Computed values

HfTi3Ni4Ga2Bi2 [C2] / HSE06 hybrid DFT / density 9.106 g/cm3 / average nearest-neighbor distance ⟨dNN⟩ 2.460 Å / unit cell dimension a 8.289 Å / lattice constant b 11.74 Å / c-axis length 5.860 Å / conventional unit cell angle β 134.5 deg
Hf3Zr3CoIn2 [P-62m, No. 189] / r2SCAN meta-GGA / density 9.621 g/cm3 / average nearest-neighbor distance ⟨dNN⟩ 2.821 Å / unit cell dimension a 8.076 Å / c-axis length 3.354 Å / avg. distance from Zr to its 2 NNs 2.579 Å / avg. distance from Hf to its 2 NNs 3.015 Å
K4Pt2TeSe3 [Cm, No. 8] / HSE06 hybrid DFT / density 5.236 g/cm3 / average nearest-neighbor distance ⟨dNN⟩ 2.855 Å / unit cell dimension a 8.510 Å / lattice constant b 9.982 Å / c-axis length 7.629 Å / conventional unit cell angle β 116.9 deg
SrGa2S4 [I422, No. 97] / HSE06 hybrid DFT / density 3.518 g/cm3 / unit cell dimension a 7.485 Å / c-axis length 5.986 Å
K2Ge2F4ICl [Pm, No. 6] / DFT (PBEsol) / density 3.033 g/cm3 / average nearest-neighbor distance ⟨dNN⟩ 2.177 Å / unit cell dimension a 5.957 Å / lattice constant b 6.112 Å / c-axis length 7.328 Å / conventional unit cell angle β 108.6 deg
Ca2YLu3O8 [Cm, No. 8] / r2SCAN meta-GGA / density 7.157 g/cm3 / average nearest-neighbor distance ⟨dNN⟩ 2.221 Å / unit cell dimension a 10.84 Å / lattice constant b 3.257 Å / c-axis length 10.81 Å / conventional unit cell angle β 90.16 deg
MoW7N8 [Imm2, No. 44] / r2SCAN meta-GGA / density 15.38 g/cm3 / average nearest-neighbor distance ⟨dNN⟩ 2.155 Å / unit cell dimension a 2.839 Å / lattice constant b 23.14 Å / c-axis length 4.915 Å / avg. distance from Mo to its 6 NNs 2.160 Å
PtRh5Al6 [Cmmm, No. 65] / DFT (PBEsol) / density 9.038 g/cm3 / average nearest-neighbor distance ⟨dNN⟩ 2.574 Å / unit cell dimension a 4.121 Å / lattice constant b 12.37 Å / c-axis length 6.280 Å / avg. distance from Rh to its 8 NNs 2.586 Å
ZrSn3Te8 [P2/m, No. 10] / rev-vdW-DF2 / density 6.423 g/cm3 / average nearest-neighbor distance ⟨dNN⟩ 2.952 Å / unit cell dimension a 9.452 Å / lattice constant b 4.136 Å / c-axis length 9.935 Å / conventional unit cell angle β 102.2 deg
SnCd3S4 [I-42m, No. 121] / HSE06 hybrid DFT / density 4.407 g/cm3 / average nearest-neighbor distance ⟨dNN⟩ 2.587 Å / unit cell dimension a 6.049 Å / c-axis length 12.03 Å / avg. distance from Cd to its 4 NNs 2.564 Å
Ca3Y3AsP2S3 [Cm, No. 8] / HSE06 hybrid DFT / density 3.637 g/cm3 / average nearest-neighbor distance ⟨dNN⟩ 2.822 Å / unit cell dimension a 7.012 Å / lattice constant b 12.14 Å / c-axis length 7.046 Å / conventional unit cell angle β 109.4 deg
Hf3SnS4Se2Te2 [Cm] / r2SCAN+D3(BJ) / density 6.412 g/cm3 / average nearest-neighbor distance ⟨dNN⟩ 2.602 Å / unit cell dimension a 12.61 Å / lattice constant b 7.498 Å / c-axis length 9.054 Å / conventional unit cell angle β 133.7 deg
KInIBr2 [P1] / HSE06 hybrid DFT / density 3.646 g/cm3 / average nearest-neighbor distance ⟨dNN⟩ 2.912 Å / unit cell dimension a 7.954 Å / lattice constant b 8.263 Å / c-axis length 8.195 Å / avg. distance from I to its 4 NNs 3.374 Å
Re3Fe3AlGa [Fmmm] / r2SCAN meta-GGA / density 12.66 g/cm3 / average nearest-neighbor distance ⟨dNN⟩ 2.587 Å / unit cell dimension a 6.265 Å / lattice constant b 8.257 Å / c-axis length 16.70 Å / avg. distance from Ga to its 14 NNs 2.773 Å
La4Au6CuAgAl8 [I-42m, No. 121] / r2SCAN meta-GGA / density 8.570 g/cm3 / average nearest-neighbor distance ⟨dNN⟩ 2.705 Å / unit cell dimension a 6.276 Å / c-axis length 20.90 Å / avg. distance from Ag to its 4 NNs 2.686 Å / avg. distance from Cu to its 4 NNs 2.477 Å
Ti6C3S2 [C2/m, No. 12] / r2SCAN meta-GGA / density 4.431 g/cm3 / average nearest-neighbor distance ⟨dNN⟩ 2.164 Å / unit cell dimension a 5.485 Å / lattice constant b 9.495 Å / c-axis length 5.870 Å / conventional unit cell angle β 108.3 deg